Computed values

a freestanding GaN thin film with (0001) orientation and 6 cation layers derived from the wurtzite structure (P63mc) (2×2 periodicity, ion pairs adsorbed at 3 per 35 Å², NH2⁻ on the positive side and H⁺ on the negative side) was studied in r²SCAN+rVV10 (remark: not checked against measurements), where its γ_surf (mean of both faces, relative to the crystal and free NH3 at 0 K) equals 0.56 J m-2, its 0 K formation energy E_form relative to wurtzite bulk (P63mc) and NH3(g) equals 102.2 meV per cation and its NH3 adsorption energy per pair of charges placed on the faces, relative to the clean slab (negative if exothermic) equals -4.308 eV.